* am-SiO2 with a surface OH concentration of 4.1 per nm², C atom (in a molecule with no bond to the surface; bonded to 2 H, C and S) of intact adsorbed BuSH, areal coverage of 0.69 per square nanometer: HSE06 ΔSCF on r²SCAN+rVV10 geometries (remark: its lab check passed, but had no case like this; one small patch, and a learned potential made the glass; the surface is metastable, as it has a lower form) C 1s binding energy (referenced to the vacuum level of the adsorbate-free surface, calibrated to one measured line) 291.33 eV